Computed values

| Formula | Symmetry | System | Method | Result |
|---|---|---|---|---|
| orthorhombic Ti₃Sn | - | - | BEEF-vdW | density of electronic states g(E) within roughly 0.4 eV on either side of the Fermi level 1.180 states/eV per atom |
| AuIn₂Sn₂Sb | P2/m | (1,1) superlattice | r2SCAN | density of electronic states g(E) within roughly 0.4 eV on either side of the Fermi level 0.389 states/eV per atom |
| IrIn₄ | Fmmm | - | mBEEF | density of electronic states g(E) within roughly 0.4 eV on either side of the Fermi level 0.562 states/eV per atom |
| HfNiGe | P6̄m2 | - | PBEsol | density of electronic states g(E) within roughly 0.4 eV on either side of the Fermi level 0.496 states/eV per atom |
| Sc₄Ag₂MgCu | C2/m | (2,2) superlattice | rMS-RPBEl | density of electronic states g(E) within roughly 0.4 eV on either side of the Fermi level 0.811 states/eV per atom |
| 3R-tantalum disulfide | - | - | r2SCAN | density of electronic states g(E) within roughly 0.4 eV on either side of the Fermi level 0.614 states/eV per atom |
| FeCo2Ni2 | P4/m | 1 + 1 superlattice | BLYP | density of electronic states g(E) within roughly 0.4 eV on either side of the Fermi level 1.019 states/eV per atom; electron spin polarization in an energy window around E_F -57.87 %; maximum local spin moment 2.626 Bohr magnetons |
| MgCdTeSe | P4/mmm | (1,1) superlattice | r2SCAN | density of electronic states g(E) within roughly 0.4 eV on either side of the Fermi level 0.163 states/eV per atom |
| Ta₂Pd | P4/nmm | - | LDA | density of electronic states g(E) within roughly 0.4 eV on either side of the Fermi level 0.805 states/eV per atom |
| Cr₂Co₂AlGa | Amm2 | (1,1) superlattice | OFR2 | density of electronic states g(E) within roughly 0.4 eV on either side of the Fermi level 0.827 states/eV per atom; electron spin polarization in an energy window around E_F 13.20 %; maximum local spin moment 0.203 Bohr magnetons |
| Sc₂Ir₄SnGe | P4/mmm | (1,1) superlattice | SCAN | density of electronic states g(E) within roughly 0.4 eV on either side of the Fermi level 0.232 states/eV per atom |
| HfMn₂P₂ | I4/mmm | - | PBEsol | density of electronic states g(E) within roughly 0.4 eV on either side of the Fermi level 0.750 states/eV per atom |
| SrCaMg2Cu4 | P4/mmm | 2 + 2 superlattice | PBEsol+D3 | density of electronic states g(E) within roughly 0.4 eV on either side of the Fermi level 0.430 states/eV per atom |
| Mo2IrCo | I4/mmm | - | PBEsol | density of electronic states g(E) within roughly 0.4 eV on either side of the Fermi level 0.676 states/eV per atom; G_VRH 154.7 GPa; Young's modulus (Voigt–Reuss–Hill average) 397.9 GPa; elastic modulus C11 420.5 GPa; elastic modulus C12 278.7 GPa; elastic modulus C13 221.2 GPa |
| Ti₂Mo₂S₅Se₃ | Cm | - | r²SCAN+D3(BJ) | density of electronic states g(E) within roughly 0.4 eV on either side of the Fermi level 0.524 states/eV per atom |
| Pd4CoNi | P4/nmm | - | LDA | density of electronic states g(E) within roughly 0.4 eV on either side of the Fermi level 1.350 states/eV per atom; electron spin polarization in an energy window around E_F -49.83 %; maximum local spin moment 1.934 Bohr magnetons |
| Al₆BiSbTe₄ | P4/mmm | (1,1) superlattice | SCAN | density of electronic states g(E) within roughly 0.4 eV on either side of the Fermi level 0.332 states/eV per atom |
| ZnSnTe₂ | P3̄m1 | (3,3) superlattice | SG4 | density of electronic states g(E) within roughly 0.4 eV on either side of the Fermi level 0.255 states/eV per atom |
| AgCuIn₂ | P6̄m2 | - | PBEsol | density of electronic states g(E) within roughly 0.4 eV on either side of the Fermi level 0.324 states/eV per atom |
| TiS | P-6m2 | - | HSE12s | density of electronic states g(E) within roughly 0.4 eV on either side of the Fermi level 0.142 states/eV per atom |
| dizirconium carbide | P3̄m1 | - | PBEsol+SOC | density of electronic states g(E) within roughly 0.4 eV on either side of the Fermi level 0.849 states/eV per atom |
| ZrNbMo2SiGe | Pm | 1 + 1 superlattice | TASK | density of electronic states g(E) within roughly 0.4 eV on either side of the Fermi level 0.539 states/eV per atom |
| Ti₄WRu₃ | P4/mmm | - | OFR2 | density of electronic states g(E) within roughly 0.4 eV on either side of the Fermi level 0.530 states/eV per atom |
| NiAs-type titanium monoselenide | - | - | r²SCAN+rVV10 | density of electronic states g(E) within roughly 0.4 eV on either side of the Fermi level 0.642 states/eV per atom |